{"compound": "rock salt magnesium oxide", "method": "HSE", "theoretical bandgap [eV]": 6.22, "measured": "band gap 7.8 eV (magnesia)"}
{"compound": "alpha-copper indium diselenide", "method": "GGA-PBE", "remark": "doubtful: it includes the strain energy of another functional's geometry", "heat of formation [eV atom⁻¹]": -0.43, "measured": "formation enthalpy -200 kJ/mol"}
{"compound": "Br₅I₃Pb₂Sn₂", "system": "2D sheet", "method": "GGA-PBE", "remark": "doubtful: the cells may differ in a second way, such as a distortion that only some of them made, so their differences needn't come from the stated change", "mixing energy relative to isostructural PbSnBr₄ and PbSnI₄ sheets [meV atom⁻¹]": 1.643}
{"compound": "Al₂GaInO₁₂Sc₄", "space_group": "R3", "method": "GGA-PBE", "cell volume per atom [A^3/atom]": 11.0}
{"compound": "BiSbTe3", "system": "sheet", "method": "revPBE+D3(BJ)", "E_vac − E_CBM [eV]": 4.02}
{"compound": "PdSeTe(010) slab", "space_group": "P2₁/c", "system": "6.4-Å-thick slab", "method": "GGA-PBE", "surface energy per unit area [J/m²]": 0.28}
{"compound": "Co₃B (tricobalt boride)", "space_group": "Pnma", "system": "(010) surface, 9.8-Å-thick slab", "method": "DFT-LDA", "mean density of states in a window of roughly ±0.2 eV centred on E_F [states/eV per atom]": 1.254, "spin polarization P close to the Fermi level [%]": -60.79, "highest spin moment of any atom [μB]": 1.373}
{"compound": "CoNiSi4", "space_group": "P4/mmm", "system": "Pt substituting for Ni, 1 in 4", "method": "r²SCAN", "length of lattice vector a [Å]": 3.796, "cell length c [Å]": 5.414, "⟨d_NN⟩ (dopant site, 8-fold coordination) [Å]": 2.439, "relative variation of the volume per atom [%]": 2.931}